Computed values

formula & space group & case & theory & remark & top optical phonon [cm⁻¹] \\
\hline
orthorhombic CoPt$_5$ & Amm2 & - & PET-OMat-S (machine-learned potential) & without LO-TO splitting & 185 \\
cubic TiCoPtZn & F$\bar{4}$3m & - & PBEsol & not the ground state; without LO-TO splitting & 245 \\
ZnAl4As4S & R3m & - & MACE-MPA-0 (machine-learned potential) & without LO-TO splitting & 407 \\
Be4FeSn & F-43m & - & BEEF-vdW & without LO-TO splitting & 722 \\
α-Mg2V2O7 & P21/c & -3% uniaxial strain along [010] & PBEsol & without LO-TO splitting & 997 \\
HgClI & P21/m & - & rev-vdW-DF2 & without LO-TO splitting & 267 \\
tetragonal Co$_4$PtPd$_2$Ni$_3$ & P4mm & - & EAM (force field) & without LO-TO splitting & 295 \\
rhombohedral HgSbP & R3m & - & LDA & without LO-TO splitting & 272 \\